GGA-PBEsol predicts that CdZnGeSe4 (space group I-4) (-1.2% axial strain in the [100] direction) (remark: doubtful) has an average electronic part of the relative permittivity of 8.672 and a long-wavelength refractive index n_∞ averaged over polarisation directions of 2.945.